## reduced-density amorphous InGaZnO₄ (ρ = 5.53 g cm⁻³), Zn atom (bonded to 4 O; 3.32 Å from the defect) at an O vacancy holding two H (charge 0; as two H on metals; the missing O was bonded to 1 Ga and 2 Zn; nearest metals Zn at 1.7 Å, Ga at 2.2 Å, Zn at 2.6 Å, Zn at 3.3 Å and Ga at 3.7 Å)
HSE06 on r²SCAN geometries results
remark: such values missed their lab check; a learned potential made the glass; includes a lasting rearrangement of the glass
C_Q(⁶⁷Zn): 28.7 MHz